Computed values

O9 S2 Zn3 [P2_1/m, No. 11], In atom occupying a Zn lattice site (In_Zn), Wyckoff site 2a, (x, y, z) = (0, 0, 0), atomic chemical potentials minimizing the defect formation energy by r²SCAN with HSE06 band edges -> defect formation enthalpy with the Fermi energy at midgap 0.53 eV
C3 La2 N6 [C2/m, No. 12], calculated at 300 K by DFT-r2SCAN -> cutoff frequency for 50% of the phonon heat transport in 100 nm grains 72 cm-1, cutoff frequency for 90% of the phonon heat transport in 100 nm grains 166 cm-1
Ge3SiO8 [P3221], Sb on Ge's site, site 3a at 0.27 0 2/3, in the growth that favours it most by r²SCAN with HSE06 band edges -> defect formation enthalpy with the Fermi energy at midgap 1.04 eV
HfNbMn [Imma] by DFT-r2SCAN (remark: With all its spins parallel, the crystal lies 39 meV per spin above this order in r2SCAN, which is far less than in the model. So its spins don't follow the model, and none of these values can be relied on) -> mean spins by Hirshfeld partitioning (Mn) 2.90 μB
vacancy-ordered double perovskite Cs2PtI6, free holes by HSE06 with spin–orbit coupling -> S (900 K, doping 1e+18 cm⁻³) 366 μV/K, S (900 K, doping 1e+19 cm⁻³) 573 μV/K, S (900 K, doping 1e+20 cm⁻³) 382 μV/K, S (900 K, doping 1e+21 cm⁻³) 190 μV/K
Ba4 Pt2 Zn3 [C2/m, No. 12] by DFT-r2SCAN -> formation energy per atom -0.50 eV atom⁻¹
Mn1 Sb2 Sc6 [P-62m, No. 189] by DFT-r2SCAN -> mean spins by Hirshfeld partitioning (Mn) 3.26 μB
Mg2Ti3O8 [P63mc], Nb on Ti's site, in the growth that favours it most by r²SCAN with HSE06 band edges (remark: further charges may be stable) -> formation energy at the VBM for charge state +1 -3.40 eV, formation energy at the VBM for charge state 0 0.18 eV
Al2 Ir1 La8 [C2/m, No. 12], Mössbauer signal from 193Ir nuclei by DFT-r2SCAN -> iridium quadrupole splitting Δ 3.47 mm/s, EFG V_zz (Ir) 22.4 ×10²¹ V/m², EFG asymmetry (Ir) 0.12
Na3Er2BiTe6 [C2/m] by DFT-HSE06 (remark: 4f levels left out) -> calculated E_g (with SOC) 1.83 eV, calculated direct gap E_g,dir with spin-orbit coupling included 1.84 eV
Ir1 La2 Ni1 O6 [P-1, No. 2] by r²SCAN+U -> EFG V_zz (Ir) -30.4 ×10²¹ V/m², EFG asymmetry (Ir) 0.26, Ir quadrupolar coupling constant C_Q (absolute value) 600 MHz, highest-frequency Ir NQR line 303 MHz
Ge2 Ir1 Pd3 [Ibam, No. 72] by DFT-r2SCAN -> EFG V_zz (Ir) 14.8 ×10²¹ V/m², EFG asymmetry (Ir) 0.90, Ir quadrupolar coupling constant C_Q (absolute value) 292 MHz, highest-frequency Ir NQR line 165 MHz
lithium (110) in contact with dinickel silicide (101) by r²SCAN+rVV10 (remark: this method failed its lab check) -> work of adhesion W_ad (at most 2γ_metal) 1.21 J m⁻²
Au1 Ni1 Si2 [P-3m1, No. 164], Mössbauer signal from 197Au nuclei by DFT-r2SCAN -> gold quadrupole splitting Δ -3.28 mm/s, EFG V_zz (Au) -30.9 ×10²¹ V/m², EFG asymmetry (Au) 0.00
F-43m gallium antimonide (111)A on a R3m Sb2TeSe2 (0001) substrate by r²SCAN+rVV10 -> work of separation (WoS) 0.46 J m⁻², smallest cross-interface atomic separation 2.88 Å
amorphous O60Y40, interstitial Ni atom (Ni_i), avg. over sites by DFT-HSE06 (remark: this method missed its lab check; a learned potential made the glass; only 2 of 5 sites gave a value) -> unrelaxed charge transition level, energy below E_CBM, +1 → 0 in the +1 geometry 0.09 eV